Calculated properties

We ran BEEF-vdW + harmonic transition-state theory on rescaled rev-vdW-DF2 geometries and vibrations on H out-diffusion at the Cu(100) surface (1.7 H/nm², subsurface (≤ 2.15 Å deep) → surface, most stable site of each, w/o tunneling) and found that its log₁₀ rate constant (s⁻¹) at 200 °C is 9.6, its log₁₀ rate constant (s⁻¹) at 300 °C is 10.2 and its log₁₀ rate constant (s⁻¹) at 400 °C is 10.6. When the C-decorated hcp Ru (10 6̄ 4̄ 1)/(8 6̄ 2̄ 9̄) 70° asymmetric GB (lowest arrangement found, 1.99 solute atoms per nm²) is calculated with PBEsol + Landauer transport (remark: the same calculation in r2SCAN missed its lab check on pure metals' clean boundaries; the solute changed the boundary's structure; a lower structure may exist), the impurity-induced excess boundary resistance (resistance × area) is -0.027 fΩ m², the specific resistance is 0.736 fΩ m², the average electron reflection coefficient, incident from the (10 6̄ 4̄ 1) grain is 50.6 %, the average electron reflection coefficient, incident from the (8 6̄ 2̄ 9̄) grain is 56.6 % and the areal Landauer conductance is 0.7287 ×10¹⁵ S/m².